GdY7O12 (I212121, no. 24) | DFT-r2SCAN | conduction-band density-of-states effective mass 0.42 m₀ | 300 K effective density of conduction-band states N_C 6.9e+18 cm^-3 | gap to the next-higher conduction band in the same spin channel 0.34 eV | absolute energy difference between the majority- and minority-spin conduction band edges 0.05 eV | m_h 6.4 m₀ | valence-band density-of-states effective mass 5.0 m₀
trivanadium heptaoxide (C2/c, no. 15) | r2SCAN+U | conduction-band density-of-states effective mass 1.2 m₀ | 300 K effective density of conduction-band states N_C 3.2e+19 cm^-3 | gap to the next-higher conduction band in the same spin channel 0.00 eV | absolute energy difference between the majority- and minority-spin conduction band edges 0.32 eV | m_h 22 m₀ | valence-band density-of-states effective mass 10 m₀
Mn3Nb(PO4)4 (P1, no. 1) | r2SCAN+U | conduction-band density-of-states effective mass 9.6 m₀ | 300 K effective density of conduction-band states N_C 7.5e+20 cm^-3 | gap to the next-higher conduction band in the same spin channel 0.56 eV | valence-band density-of-states effective mass 17 m₀ | effective density of states in the valence band at 300 K 1.7e+21 cm^-3 | energy offset ΔE to the next same-spin valence band 0.44 eV
Na2YSbSe4 (P2/m, no. 10) | r2SCAN+rVV10 | conduction-band density-of-states effective mass 0.55 m₀ | 300 K effective density of conduction-band states N_C 1e+19 cm^-3 | energy separation to the next conduction band 0.76 eV | m_h 0.47 m₀ | valence-band density-of-states effective mass 0.64 m₀ | effective density of states in the valence band at 300 K 1.3e+19 cm^-3
K3La3PtO8 (R-3m, no. 166) | DFT-r2SCAN | conduction-band density-of-states effective mass 2.2 m₀ | 300 K effective density of conduction-band states N_C 8e+19 cm^-3 | energy separation to the next conduction band 0.60 eV | m_h 2.4 m₀ | valence-band density-of-states effective mass 8.6 m₀ | effective density of states in the valence band at 300 K 6.4e+20 cm^-3
FrAs2 (C2/m, no. 12) | r2SCAN+rVV10 | conduction-band density-of-states effective mass 0.35 m₀ | 300 K effective density of conduction-band states N_C 5.1e+18 cm^-3 | energy separation to the next conduction band 0.34 eV | m_h 0.87 m₀ | valence-band density-of-states effective mass 1.5 m₀ | effective density of states in the valence band at 300 K 4.7e+19 cm^-3
Mg14FeCrO16 (Pmmm) | r2SCAN+U | conduction-band density-of-states effective mass 5.0 m₀ | 300 K effective density of conduction-band states N_C 2.8e+20 cm^-3 | gap to the next-higher conduction band in the same spin channel 0.12 eV | m_h 9.6 m₀ | valence-band density-of-states effective mass 7.9 m₀ | effective density of states in the valence band at 300 K 5.6e+20 cm^-3
RbDyGeBr6 (P312, no. 149) | r2SCAN+rVV10 | conduction-band density-of-states effective mass 2.0 m₀ | 300 K effective density of conduction-band states N_C 7.1e+19 cm^-3 | energy separation to the next conduction band 0.30 eV | m_h 7.9 m₀ | valence-band density-of-states effective mass 8.0 m₀ | effective density of states in the valence band at 300 K 5.7e+20 cm^-3
Fe12O13 (P1, no. 1) | r2SCAN+U | conduction-band density-of-states effective mass 28 m₀ | 300 K effective density of conduction-band states N_C 3.7e+21 cm^-3 | gap to the next-higher conduction band in the same spin channel 0.02 eV | valence-band density-of-states effective mass 26 m₀ | effective density of states in the valence band at 300 K 3.3e+21 cm^-3 | energy offset ΔE to the next same-spin valence band 0.01 eV
HgVCl2 (P-3m1, no. 164) | r2SCAN+U+rVV10 | conduction-band density-of-states effective mass 0.92 m₀ | 300 K effective density of conduction-band states N_C 2.2e+19 cm^-3 | gap to the next-higher conduction band in the same spin channel 0.00 eV | m_h 0.70 m₀ | valence-band density-of-states effective mass 1.8 m₀ | effective density of states in the valence band at 300 K 6.1e+19 cm^-3
FrBiCdCl6 (P312, no. 149) | r2SCAN+rVV10 | conduction-band density-of-states effective mass 1.8 m₀ | 300 K effective density of conduction-band states N_C 5.9e+19 cm^-3 | energy separation to the next conduction band 0.17 eV | m_h 25 m₀ | valence-band density-of-states effective mass 17 m₀ | effective density of states in the valence band at 300 K 1.7e+21 cm^-3
Mg2CoTa2O8 (C2/c) | r2SCAN+U | conduction-band density-of-states effective mass 6.7 m₀ | 300 K effective density of conduction-band states N_C 4.3e+20 cm^-3 | gap to the next-higher conduction band in the same spin channel 0.00 eV | absolute energy difference between the majority- and minority-spin conduction band edges 0.49 eV | m_h 6.6 m₀ | valence-band density-of-states effective mass 3.8 m₀